Compound & Symmetry & Theory & Result \\
\hline
C$_{7}$H$_{8}$ClNOZn & P2$_{1}$2$_{1}$2$_{1}$ & HSE06 & computed smallest valence-to-conduction band separation at the same k-point 4.74 eV; bandgap calculated with spin–orbit coupling (SOC) 4.55 eV \\
AlCrRuZr & F-43m & HSE06 & computed smallest valence-to-conduction band separation at the same k-point 0.67 eV \\
Ag2PbNpCl8 & P-1 & HSE06 & computed smallest valence-to-conduction band separation at the same k-point 2.25 eV \\
GeNi$_{2}$O$_{6}$Sc & P1 & HSE06 & computed smallest valence-to-conduction band separation at the same k-point 2.20 eV \\
Cl$_{6}$KScTl$_{2}$ & R-3 & HSE06 & computed smallest valence-to-conduction band separation at the same k-point 4.91 eV; bandgap calculated with spin–orbit coupling (SOC) 4.73 eV; computed minimum vertical band gap in the presence of SOC 4.73 eV \\
Ga$_{4}$MnO$_{8}$ & C2/m & HSE06 & computed smallest valence-to-conduction band separation at the same k-point 3.50 eV \\
FrGaGe & P-6m2 & HSE06 & computed smallest valence-to-conduction band separation at the same k-point 0.43 eV; bandgap calculated with spin–orbit coupling (SOC) 0.00 eV \\
NaS$_{3}$TiV & Cmcm & HSE06 & computed smallest valence-to-conduction band separation at the same k-point 0.33 eV \\